Task: estimate the RPBE//rev-vdW-DF2 result for the reaction NiCl2* → NiCl* + Cl* on Ni/Si-terminated NiSi(111) precovered with 6.9 Cl per nm² (1.16 nm² cell) (remark: the layer rearranges into a higher form than its reference, and a lower one may exist; the saddle has no imaginary mode on a rigid slab).
Answer: energy barrier for the surface reaction from the adsorbed initial state 0.57 eV and Ea,rev (from separately adsorbed products) 1.30 eV

Task: estimate the RPBE//rev-vdW-DF2 result for the reaction MoO2(acac)2* → MoO(acac)2* + O* on Mo(110) precovered with 1.1 acac per nm² (1.75 nm² cell, acac: acetylacetonate) (remark: the program warned about an electronic state; the saddle has no imaginary mode on a rigid slab; the search may have missed a lower arrangement of the layer).
Answer: energy barrier for the surface reaction from the adsorbed initial state 0.42 eV

Task: estimate the rev-vdW-DF2 result for the reaction SiCl* → Cl* + Si* on Si-terminated TaSi2(10-12) precovered with 11.8 Si per nm² (supercell area of 1.53 nm²) (remark: this method missed its lab check on clean surfaces' barriers; the surface itself rearranges; the layer rearranges into a higher form than its reference, and a lower one may exist).
Answer: energy barrier for the surface reaction from the adsorbed initial state 0.79 eV, Ea,rev (from separately adsorbed products) 1.07 eV and transition-state destabilization relative to the clean surface, both energies referenced to the gas (positive = less stable) 0.34 eV

Q: What does optB88-vdW//rev-vdW-DF2 give for the reaction Ru(EtCp)2* → Ru(EtCp)* + (EtCp)* on Al-terminated RuAl(100) precovered with 1.9 CH3CH(CH2)CH3 per nm² (1.61 nm² cell) (remark: the same calculation in rev-vdW-DF2 missed its lab check on clean surfaces' barriers; the path may rise further; only an estimate, as no saddle converged)?
A: The energy barrier for the surface reaction from the adsorbed initial state is 2.54 eV and the transition-state energy relative to the gas-phase reactant is 1.14 eV.

Q: What does rev-vdW-DF2 give for the reaction ZrF₄* → ZrF₃* + F* on Si-terminated ZrSi₂(021) (axes c < a < b) (remark: this method missed its lab check; an earlier saddle may be higher; only an estimate, as no saddle converged)?
A: The energy barrier for the surface reaction from the adsorbed initial state is 0.49 eV and the transition-state energy relative to the gas-phase reactant is -0.70 eV.

Q: What does optB88-vdW//rev-vdW-DF2 give for the decomposition of surface-bound CF₄ to surface-bound CF₃ and fluorine adatom on Rh(100) (remark: the same calculation in rev-vdW-DF2 missed its lab check; the program warned about an electronic state)?
A: The energy barrier for the surface reaction from the adsorbed initial state is 1.70 eV and the transition-state energy relative to the gas-phase reactant is 1.47 eV.

Q: What does r2SCAN+rVV10//rev-vdW-DF2 give for the reaction SiCl4* → SiCl3* + Cl* on Si-terminated MnP-type RhSi(011) (axes b < a < c) precovered with 3.8 CH2CHCH2 per nm² (1.58 nm² cell) (remark: the same calculation in rev-vdW-DF2 missed its lab check on clean surfaces' barriers; the layer rearranges into a lower form than its reference; counts from the reactant's rearranged layer; the top may be too high, as its layer is in a higher form than the reactant's; the barrier may be too low, as DFT didn't follow the whole path)?
A: The energy barrier for the surface reaction from the adsorbed initial state is 1.99 eV.

Q: What does rev-vdW-DF2 give for the reaction CH3CH(CH3)OH* → CH3CH(CH3)O* + H* on Ru(0001) precovered with 1.9 (Cp) per nm² (1.59 nm² cell) (remark: this method missed its lab check on clean surfaces' barriers)?
A: The energy barrier for the surface reaction from the adsorbed initial state is 0.55 eV.

Task: estimate the r2SCAN+rVV10//rev-vdW-DF2 result for the reaction CH3O* → HCHO* + H* on Al/Cu-terminated η2-CuAl(001) (axes b < c < a) (remark: the same calculation in rev-vdW-DF2 missed its lab check).
Answer: energy barrier for the surface reaction from the adsorbed initial state 1.42 eV

Task: estimate the rev-vdW-DF2 result for the reaction Pt(cyclo[CH2CH2CHCHCH2CHCHCH])* → Pt* + cyclo[CH2CH2CHCHCH2CHCHCH]* on Pt(111) (remark: this method missed its lab check; the saddle has no imaginary mode on a rigid slab; the barrier may be too low, as DFT didn't follow the whole path; the barrier may be far too high, as the path may not begin at the reactant's lowest pose; DFT didn't follow the whole path).
Answer: energy barrier for the surface reaction from the adsorbed initial state 1.34 eV

Q: What does RPBE//rev-vdW-DF2 give for the reaction Mo(N(CH3)2)4* → Mo(N(CH3)2)3* + N(CH3)2* on Si-terminated tetragonal MoSi2(112) precovered with 3.6 N(CH3)2 per nm² (supercell area of 1.65 nm²) (remark: the reactant is unbound in this method, so this means little)?
A: The energy barrier for the surface reaction from the adsorbed initial state is 3.15 eV.

Q: What does rev-vdW-DF2 give for the reaction Ir(cod)(Cp)* → Ir(Cp)* + cod* on Ir(211) precovered with 7.7 NH per nm² (1.82 nm² cell, cod: 1,5-cyclooctadiene) (remark: this method missed its lab check on clean surfaces' barriers; an adsorbate's ring lies on the surface, and has nearly left its metal; DFT didn't follow the whole path)?
A: The energy barrier for the surface reaction from the adsorbed initial state is 2.45 eV.